First-principles data

r2SCAN+rVV10 gives tetragonal (P4mm) BaTiO3(001) sandwiched between short-circuited Al(001) electrodes (17 cation planes thick, ending in BaO, fcc Al strained to fit the film, abrupt single-domain model) (remark: this method missed its lab check; an electrode reconstructed; sensitive to spin; carriers spilled into the film in r2SCAN+rVV10, so barriers and fields reflect a pinned band edge, not the interface; rough, as the potential in the film isn't linear; includes any change in the interface's bonding) a change in electron Schottky barrier height on polarization reversal (P away from minus toward the electrode) of 0.02 eV, a change in electron Schottky barrier height on polarization reversal, scaled to a thick film (P away from minus toward the electrode) of 0.06 eV and an effective interfacial screening length of 0.008 Å. RPBE on r2SCAN+rVV10 geometries gives a polar orthorhombic HfO2(001) thin film (space group Pca2_1) with cobalt-terminated CoSi2(001) top and bottom electrodes shorted together (8 cation planes thick, fluorite-type CoSi2 strained to fit the film, abrupt single-domain model, polarization counted from cubic fluorite) (remark: the same calculation in r2SCAN+rVV10 missed its lab check; the electrode is strained by up to 5.6%; includes any change in the interface's bonding) a change in electron Schottky barrier height on polarization reversal (P away from minus toward the electrode) of -1.15 eV. PBEsol with a finer k-mesh on r2SCAN+rVV10 geometries gives (0001)-oriented wurtzite AlN between shorted (110)-oriented molybdenum electrodes (6 cation planes thick, bcc Mo strained to fit the film, abrupt single-domain model) (remark: the same calculation in r2SCAN+rVV10 missed its lab check; the film is so thin that its interfaces distort its middle; includes any change in the interface's bonding) a change in electron Schottky barrier height on polarization reversal (P away from minus toward the electrode) of -0.57 eV. TASK on r2SCAN+rVV10 geometries predicts that a shorted MIM capacitor with a wurtzite Al0.67Sc0.33N(0001) layer and SrNbO3(001) electrodes (SrO termination) (8 cation planes thick, ordered alloy with zigzag chains of the rarer cation, cubic perovskite SrNbO3 strained to fit the film, abrupt single-domain model) (remark: the same calculation in r2SCAN+rVV10 missed its lab check; an electrode reconstructed; carriers spilled into the film in r2SCAN+rVV10, so barriers and fields reflect a pinned band edge, not the interface; includes any change in the interface's bonding) has a change in electron Schottky barrier height on polarization reversal (P away from minus toward the electrode) of 2.72 eV. PBEsol with a finer k-mesh on r2SCAN+rVV10 geometries predicts that a short-circuited capacitor of tetragonal P4mm KNbO3(001) with TiC(001) electrodes (16 cation planes thick, ending in NbO2 below and KO above, rock-salt TiC strained to fit the film, abrupt single-domain model, at the bottom electrode) (remark: the same calculation in r2SCAN+rVV10 missed its lab check; the electrode is strained by up to 8.1%; sensitive to the k-mesh; carriers spilled into the film in r2SCAN+rVV10, so barriers and fields reflect a pinned band edge, not the interface; includes any change in the interface's bonding) has a change in electron Schottky barrier height on polarization reversal (P away from minus toward the electrode) of 0.41 eV. PBEsol with a finer k-mesh on r2SCAN+rVV10 geometries predicts that the short-circuited NbN(111)/wz-ZnO(0001)/NbN(111) heterostructure with each electrode terminated by its Nb plane (8 cation planes thick, rock-salt NbN strained to fit the film, single domain) (remark: the same calculation in r2SCAN+rVV10 missed its lab check; an interface reacted; carriers spilled into the film in r2SCAN+rVV10, so barriers and fields reflect a pinned band edge, not the interface; includes any change in the interface's bonding) has a change in electron Schottky barrier height on polarization reversal (P away from minus toward the electrode) of -0.77 eV. PBEsol with a finer k-mesh on r2SCAN+rVV10 geometries gives tetragonal (P4mm) PbTiO3(001) sandwiched between SrO-terminated SrRuO3(001) electrodes under short-circuit conditions (17 cation planes thick, ending in TiO2, cubic perovskite SrRuO3 strained to fit the film, abrupt single-domain model, with Zr in place of all the outermost cations at its top interface, at the top electrode) (remark: the same calculation in r2SCAN+rVV10 missed its lab check; sensitive to spin; a band edge is near the Fermi level in r2SCAN+rVV10, so carriers may spill into the film; carriers spilled into the film in r2SCAN+rVV10, so barriers and fields reflect a pinned band edge, not the interface; includes any change in the interface's bonding) a change in electron Schottky barrier height on polarization reversal (P away from minus toward the electrode) of 0.72 eV. r2SCAN+rVV10 gives a HfO2(001) thin-film capacitor (polar Pca21 phase, LaO-terminated LaNiO3(001) electrodes, short-circuited) (8 cation planes thick, cubic perovskite LaNiO3 strained to fit the film, abrupt single-domain model, polarization counted from cubic fluorite) (remark: this method missed its lab check; the electrode is strained by up to 6.6%; an electrode reconstructed; includes any change in the interface's bonding) a change in electron Schottky barrier height on polarization reversal (P away from minus toward the electrode) of 0.30 eV, a change in electron Schottky barrier height on polarization reversal, scaled to a thick film (P away from minus toward the electrode) of 0.32 eV and an effective interfacial screening length of 0.026 Å. RPBE on r2SCAN+rVV10 geometries predicts that tetragonal (P4mm) BaTiO3(001) sandwiched between short-circuited Ir(001) electrodes (16 cation planes thick, ending in TiO2 below and BaO above, fcc Ir strained to fit the film, abrupt single-domain model, at the top electrode) (remark: the same calculation in r2SCAN+rVV10 missed its lab check; carriers spilled into the film in r2SCAN+rVV10, so barriers and fields reflect a pinned band edge, not the interface; includes any change in the interface's bonding) has a change in electron Schottky barrier height on polarization reversal (P away from minus toward the electrode) of -0.90 eV. PBEsol with a finer k-mesh on r2SCAN+rVV10 geometries gives tetragonal (P4mm) KNbO3(001) sandwiched between short-circuited Pd(001) electrodes (17 cation planes thick, ending in NbO2, fcc Pd strained to fit the film, abrupt single-domain model) (remark: the same calculation in r2SCAN+rVV10 missed its lab check; sensitive to the k-mesh; carriers spilled into the film in r2SCAN+rVV10, so barriers and fields reflect a pinned band edge, not the interface; includes any change in the interface's bonding) a change in electron Schottky barrier height on polarization reversal (P away from minus toward the electrode) of 0.33 eV. r2SCAN+rVV10 predicts that a shorted capacitor of wurtzite AlN (0001) between N-ended VN(111) electrodes (8 cation planes thick, rock-salt VN strained to fit the film, abrupt single-domain model) (remark: this method missed its lab check; the electrode is strained by up to 5.6%; an electrode reconstructed; includes any change in the interface's bonding) has a change in electron Schottky barrier height on polarization reversal (P away from minus toward the electrode) of -0.53 eV, a change in electron Schottky barrier height on polarization reversal, scaled to a thick film (P away from minus toward the electrode) of -0.52 eV and an effective interfacial screening length of -0.017 Å. PBEsol on r2SCAN+rVV10 geometries predicts that (001)-oriented polar orthorhombic Hf0.5Zr0.5O2 (space group Pca2_1) between short-circuited (110)-oriented molybdenum electrodes (8 cation planes thick, ordered alloy, bcc Mo strained to fit the film, abrupt single-domain model, polarization counted from cubic fluorite, with La in place of all the outermost cations and 1/2 O removed for each outermost cation at its top interface, at the bottom electrode) (remark: the same calculation in r2SCAN+rVV10 missed its lab check; includes any change in the interface's bonding) has a change in electron Schottky barrier height on polarization reversal (P away from minus toward the electrode) of 0.14 eV. RPBE on r2SCAN+rVV10 geometries gives an MFM capacitor at V = 0 (film: Pca21 HfO2 (001), both electrodes: TaC (111) with C termination) (8 cation planes thick, rock-salt TaC strained to fit the film, single domain, polarization counted from cubic fluorite) (remark: the same calculation in r2SCAN+rVV10 missed its lab check; an electrode reconstructed; an interface reacted; includes any change in the interface's bonding) a change in electron Schottky barrier height on polarization reversal (P away from minus toward the electrode) of -0.43 eV. RPBE on r2SCAN+rVV10 geometries predicts that wurtzite GaN(0001) sandwiched between short-circuited Zr-terminated ZrB2(0001) electrodes (8 cation planes thick, AlB2-type ZrB2 strained to fit the film, abrupt single-domain model) (remark: the same calculation in r2SCAN+rVV10 missed its lab check; carriers spilled into the film in r2SCAN+rVV10, so barriers and fields reflect a pinned band edge, not the interface; includes any change in the interface's bonding) has a change in electron Schottky barrier height on polarization reversal (P away from minus toward the electrode) of -1.44 eV. LDA on r2SCAN+rVV10 geometries gives tetragonal (P4mm) PbZr0.5Ti0.5O3(001) sandwiched between short-circuited Cu(001) electrodes (17 cation planes thick, ending in (Zr,Ti)O2, ordered alloy, fcc Cu strained to fit the film, abrupt single-domain model) (remark: the same calculation in r2SCAN+rVV10 missed its lab check; a band edge may be pinned at the Fermi level; includes any change in the interface's bonding) a change in electron Schottky barrier height on polarization reversal (P away from minus toward the electrode) of 1.03 eV. RPBE on r2SCAN+rVV10 geometries gives a short-circuited capacitor of tetragonal P4mm PbTiO3(001) with VN(001) electrodes (17 cation planes thick, ending in TiO2, rock-salt VN strained to fit the film, abrupt single-domain model) (remark: the same calculation in r2SCAN+rVV10 missed its lab check; the electrode is strained by up to 5.3%; sensitive to the k-mesh; carriers spilled into the film in r2SCAN+rVV10, so barriers and fields reflect a pinned band edge, not the interface; includes any change in the interface's bonding) a change in electron Schottky barrier height on polarization reversal (P away from minus toward the electrode) of 0.53 eV. TASK on r2SCAN+rVV10 geometries predicts that a shorted capacitor of polar (Pca21) Hf0.5Zr0.5O2 (001) between W(110) electrodes (8 cation planes thick, ordered alloy, bcc W strained to fit the film, abrupt single-domain model, polarization counted from cubic fluorite, with Nb in place of all the outermost cations and 1/2 O added for each outermost cation at its top interface, at the top electrode) (remark: the same calculation in r2SCAN+rVV10 missed its lab check; includes any change in the interface's bonding) has a change in electron Schottky barrier height on polarization reversal (P away from minus toward the electrode) of 0.21 eV. PBEsol with a finer k-mesh on r2SCAN+rVV10 geometries gives a shorted capacitor of tetragonal (P4mm) KNbO3 (001) between Rh(001) electrodes (17 cation planes thick, ending in NbO2, fcc Rh strained to fit the film, abrupt single-domain model) (remark: the same calculation in r2SCAN+rVV10 missed its lab check; sensitive to the k-mesh; carriers spilled into the film in r2SCAN+rVV10, so barriers and fields reflect a pinned band edge, not the interface; includes any change in the interface's bonding) a change in electron Schottky barrier height on polarization reversal (P away from minus toward the electrode) of 0.47 eV. LDA on r2SCAN+rVV10 geometries predicts that a shorted capacitor of tetragonal (P4mm) BaTiO3 (001) between Ag(001) electrodes (17 cation planes thick, ending in TiO2, fcc Ag strained to fit the film, abrupt single-domain model) (remark: the same calculation in r2SCAN+rVV10 missed its lab check; sensitive to the k-mesh; sensitive to spin; carriers spilled into the film in r2SCAN+rVV10, so barriers and fields reflect a pinned band edge, not the interface; includes any change in the interface's bonding) has a change in electron Schottky barrier height on polarization reversal (P away from minus toward the electrode) of 0.06 eV. PBEsol with a finer k-mesh on r2SCAN+rVV10 geometries gives a shorted capacitor of wurtzite Al0.67Sc0.33N (0001) between Zr-ended ZrN(111) electrodes (8 cation planes thick, ordered alloy with zigzag chains of the rarer cation, rock-salt ZrN strained to fit the film, abrupt single-domain model) (remark: the same calculation in r2SCAN+rVV10 missed its lab check; a band edge may be pinned at the Fermi level; includes any change in the interface's bonding) a change in electron Schottky barrier height on polarization reversal (P away from minus toward the electrode) of 0.38 eV. PBEsol with a finer k-mesh on r2SCAN+rVV10 geometries predicts that a shorted capacitor of tetragonal (P4mm) KNbO3 (001) between SrO-ended SrMoO3(001) electrodes (17 cation planes thick, ending in NbO2, cubic perovskite SrMoO3 strained to fit the film, abrupt single-domain model) (remark: the same calculation in r2SCAN+rVV10 missed its lab check; sensitive to the k-mesh; carriers spilled into the film in r2SCAN+rVV10, so barriers and fields reflect a pinned band edge, not the interface; rough, as the potential in the film isn't linear; includes any change in the interface's bonding) has a change in electron Schottky barrier height on polarization reversal (P away from minus toward the electrode) of 0.06 eV. LDA on r2SCAN+rVV10 geometries gives tetragonal (P4mm) PbTiO3(001) sandwiched between short-circuited Ag(001) electrodes (17 cation planes thick, ending in PbO, fcc Ag strained to fit the film, abrupt single-domain model) (remark: the same calculation in r2SCAN+rVV10 missed its lab check; the electrode is strained by up to 5.0%; sensitive to the k-mesh; a band edge is near the Fermi level in r2SCAN+rVV10, so carriers may spill into the film; includes any change in the interface's bonding) a change in electron Schottky barrier height on polarization reversal (P away from minus toward the electrode) of 1.33 eV. RPBE on r2SCAN+rVV10 geometries gives a shorted capacitor of wurtzite AlN (0001) between Ti(0001) electrodes (8 cation planes thick, hcp Ti strained to fit the film, single domain) (remark: the same calculation in r2SCAN+rVV10 missed its lab check; the electrode is strained by up to 5.9%; an interface reacted; includes any change in the interface's bonding) a change in electron Schottky barrier height on polarization reversal (P away from minus toward the electrode) of -1.02 eV. PBEsol on r2SCAN+rVV10 geometries predicts that tetragonal (P4mm) BaTiO3(001) sandwiched between RuO2-terminated SrRuO3(001) electrodes under short-circuit conditions (25 cation planes thick, ending in BaO, cubic perovskite SrRuO3 strained to fit the film, abrupt single-domain model) (remark: the same calculation in r2SCAN+rVV10 missed its lab check; sensitive to spin; a band edge is near the Fermi level in r2SCAN+rVV10, so carriers may spill into the film; includes any change in the interface's bonding) has a change in electron Schottky barrier height on polarization reversal (P away from minus toward the electrode) of 0.81 eV. PBEsol with a finer k-mesh on r2SCAN+rVV10 geometries predicts that a shorted capacitor of wurtzite Al0.67Sc0.33N (0001) between B-ended TiB2(0001) electrodes (8 cation planes thick, ordered alloy with zigzag chains of the rarer cation, AlB2-type TiB2 strained to fit the film, abrupt single-domain model) (remark: the same calculation in r2SCAN+rVV10 missed its lab check; the electrode is strained by up to 6.8%; an electrode reconstructed; includes any change in the interface's bonding) has a change in electron Schottky barrier height on polarization reversal (P away from minus toward the electrode) of -1.30 eV. RPBE on r2SCAN+rVV10 geometries gives a shorted capacitor of tetragonal (P4mm) PbTiO3 (001) between MoO2-ended SrMoO3(001) electrodes (17 cation planes thick, ending in PbO, cubic perovskite SrMoO3 strained to fit the film, abrupt single-domain model) (remark: the same calculation in r2SCAN+rVV10 missed its lab check; sensitive to the k-mesh; carriers spilled into the film in r2SCAN+rVV10, so barriers and fields reflect a pinned band edge, not the interface; includes any change in the interface's bonding) a change in electron Schottky barrier height on polarization reversal (P away from minus toward the electrode) of 0.86 eV. PBEsol with a finer k-mesh on r2SCAN+rVV10 geometries gives an MFM capacitor at V = 0 (film: Pca21 Hf0.5Zr0.5O2 (001), both electrodes: TiN (111) with Ti termination) (8 cation planes thick, ordered alloy, rock-salt TiN strained to fit the film, abrupt single-domain model, polarization counted from cubic fluorite, with 1/2 N added for each outermost cation at its top interface, at the top electrode) (remark: the same calculation in r2SCAN+rVV10 missed its lab check; a band edge is near the Fermi level in r2SCAN+rVV10, so carriers may spill into the film; includes any change in the interface's bonding) a change in electron Schottky barrier height on polarization reversal (P away from minus toward the electrode) of 0.68 eV. RPBE on r2SCAN+rVV10 geometries predicts that an MFM capacitor of tetragonal (P4mm) PbTiO3 (001) with its Ni-terminated NiAl(001) top and bottom electrodes shorted (17 cation planes thick, ending in PbO, CsCl-type NiAl strained to fit the film, abrupt single-domain model) (remark: the same calculation in r2SCAN+rVV10 missed its lab check; includes any change in the interface's bonding) has a change in electron Schottky barrier height on polarization reversal (P away from minus toward the electrode) of 0.65 eV. TASK on r2SCAN+rVV10 geometries gives (0001)-oriented wurtzite Al0.67Sc0.33N between shorted (111)-oriented platinum electrodes (8 cation planes thick, ordered alloy with zigzag chains of the rarer cation, fcc Pt strained to fit the film, abrupt single-domain model, with Al in place of all the outermost cations at its top interface, at the top electrode) (remark: the same calculation in r2SCAN+rVV10 missed its lab check; includes any change in the interface's bonding) a change in electron Schottky barrier height on polarization reversal (P away from minus toward the electrode) of 0.06 eV. RPBE on r2SCAN+rVV10 geometries predicts that an MFM capacitor of tetragonal (P4mm) PbTiO3 (001) with its Ir-terminated IrAl(001) top and bottom electrodes shorted (16 cation planes thick, ending in TiO2 below and PbO above, CsCl-type IrAl strained to fit the film, abrupt single-domain model, at the bottom electrode) (remark: the same calculation in r2SCAN+rVV10 missed its lab check; the electrode is strained by up to 8.3%; carriers spilled into the film in r2SCAN+rVV10, so barriers and fields reflect a pinned band edge, not the interface; includes any change in the interface's bonding) has a change in electron Schottky barrier height on polarization reversal (P away from minus toward the electrode) of 0.89 eV. PBEsol on r2SCAN+rVV10 geometries predicts that ferroelectric orthorhombic (Pca2_1) Hf0.5Zr0.5O2(111) sandwiched between short-circuited V(111) electrodes (6 cation planes thick, ordered alloy, bcc V strained to fit the film, abrupt single-domain model, polarization counted from cubic fluorite) (remark: the same calculation in r2SCAN+rVV10 missed its lab check; an electrode reconstructed; includes any change in the interface's bonding) has a change in electron Schottky barrier height on polarization reversal (P away from minus toward the electrode) of -0.17 eV. TASK on r2SCAN+rVV10 geometries predicts that a shorted capacitor of tetragonal (P4mm) BaTiO3 (001) between TiN(001) electrodes (16 cation planes thick, ending in TiO2 below and BaO above, rock-salt TiN strained to fit the film, abrupt single-domain model, at the top electrode) (remark: the same calculation in r2SCAN+rVV10 missed its lab check; the electrode is strained by up to 6.1%; carriers spilled into the film in r2SCAN+rVV10, so barriers and fields reflect a pinned band edge, not the interface; rough, as the potential in the film isn't linear; includes any change in the interface's bonding) has a change in electron Schottky barrier height on polarization reversal (P away from minus toward the electrode) of -0.28 eV.